crystal  case  theory  remark  result
α-AlF3(01-12) at its fivefold site  ligand transfer F* + BCl3 → Cl* + BFCl2, which hands Cl to a top Al atom (originally bonded to 5 F; already with 1 Cl in place of as many F), 1.92 nm² cell  ωB97M-V//r2SCAN+rVV10  not checked against measurements  most strongly bound state energy found, relative to the isolated reactants -1.47 eV
fluorinated α-Al2O3(0001), θ(F) = 10.2 nm⁻²  ligand transfer F* + Hhfac → hfac* + HF, which hands hfac to a top Al atom (originally bonded to 2 O and 2 F), 1.37 nm² cell  r2SCAN+rVV10  not checked against measurements; the starting site has a lower form  most strongly bound state energy found, relative to the isolated reactants -1.53 eV; reaction energy from the most strongly bound state found to the separated products 0.85 eV
(100) HfF4 with one additional HfF4 unit  ligand transfer F* + SiHCl(CH3)2 → Cl* + SiHF(CH3)2, which hands Cl to the added Hf atom (originally bonded to 6 F), 1.52 nm² cell  r2SCAN+rVV10  not checked against measurements  most strongly bound state energy found, relative to the isolated reactants -1.27 eV; reaction energy from the most strongly bound state found to the separated products 1.13 eV
fluorinated m-HfO2(-111), F areal density 18.3 × 10¹⁴ cm⁻²  ligand transfer F* + Al(CH3)3 → CH3* + AlF(CH3)2, which hands CH3 to a top Hf atom (originally bonded to 5 F and 3 O), 1.31 nm² cell  r2SCAN+rVV10  not checked against measurements; the starting site has a lower form; the surface is metastable, as it has a lower form  most strongly bound state energy found, relative to the isolated reactants -1.72 eV; reaction energy from the most strongly bound state found to the separated products 1.95 eV
fluorine-passivated wurtzite ZnO(10-10) with 11.9 fluorine atoms per nm²  ligand transfer F* + B(CH3)3 → CH3* + BF(CH3)2, which hands CH3 to a top Zn atom (originally bonded to 4 F and 1 O), 1.34 nm² cell  RPBE//r2SCAN+rVV10  not checked against measurements; the surface is metastable, as it has a lower form  most strongly bound state energy found, relative to the isolated reactants 0.40 eV; reaction energy from the most strongly bound state found to the separated products -0.47 eV
ZnF2(110) slab  ligand transfer F* + AlCl2(CH3) → Cl* + AlFCl(CH3), which hands Cl to a top Zn atom (originally bonded to 5 F), 1.65 nm² cell  ωB97M-V//r2SCAN+rVV10  not checked against measurements  most strongly bound state energy found, relative to the isolated reactants -3.29 eV; reaction energy from the most strongly bound state found to the separated products 2.76 eV
(0001) surface of GaN with an F : top-Ga ratio of 3 : 4  ligand transfer F* + SiHCl(CH3)2 → Cl* + SiHF(CH3)2, which hands Cl to a top Ga atom (originally bonded to 3 N and 3 F), 1.40 nm² cell  HSE06-D3(BJ)//r2SCAN+rVV10  not checked against measurements; the polar slab has an unscreened field  most strongly bound state energy found, relative to the isolated reactants -2.34 eV